Simulation summary

Crystal & Symmetry & System & Functional & Remark & Result \\
\hline
Co$_{2}$FeGe$_{2}$ & Pmma & - & DFT-PBEsol & - & lattice parameter a 4.918 angstrom; b 3.765 angstrom; unit-cell parameter c 6.657 angstrom; volumetric mass density 8.595 g/cc; mean NN distance 2.387 angstrom; mean nearest-neighbour (NN) distance of germanium for a coordination number of 6 2.412 angstrom \\
Al$_{3}$ZnLa$_{3}$Si$_{2}$ & P-62m & - & DFT-PBEsol & - & single-crystal elastic constant C33 131.3 GPa; single-crystal elastic constant C44 70.26 GPa; Poisson's ratio from the Hill-averaged bulk and shear moduli 0.280; polycrystalline P-wave velocity 4.944 km/s; transverse acoustic velocity v$_{T}$ in polycrystalline form 2.735 km/s; Debye temperature Θ$_{D}$ from the average sound velocity 325.1 K \\
NiRu$_{6}$Ta$_{5}$ & Immm & (0 0 1) surface plane, thickness t = 19.1 Å & DFT-PBEsol & - & near-Fermi-level density of states (DOS, window half-width ≈ 0.2 eV) 0.676 states/eV per atom \\
AuLa$_{2}$Sb$_{4}$ & P-4m2 & neutral Sb-on-Au antisite, 28-site supercell, all Δμ = 0 relative to the elemental phases & MS0 & doubtful & formation energy E$_{f}$ 1.56 eV \\
ZrYSe$_{3}$ & P2$_{1}$/m & (0 1 0) surface plane, thickness t = 5.7 Å & DFT (r2SCAN) & - & E$_{vac}$ − E$_{F}$ 4.29 eV \\
Pb$_{2}$KRbI$_{6}$ & R3 & substitutional Se on the I site (site 1 of 2), 1 of 18 replaced & hybrid DFT (HSE06) & - & calculated widest DOS gap near the Fermi level E$_{F}$ 1.598 eV; calculated E$_{LUMO}$ − E$_{HOMO}$ 0.812 eV; maximum site-projected spin moment 0.751 μ_B \\
Fe$_{6}$ScGe$_{6}$ & P6/mmm & (10-11) surface plane, thickness t = 11.3 Å & DFT-PBEsol & not the ground state & surface formation energy 1.76 J/m² \\
BiRh$_{2}$PS$_{2}$ & P2$_{1}$ & - & hybrid DFT (HSE06) & - & volume per atom 17.2 Å³/atom \\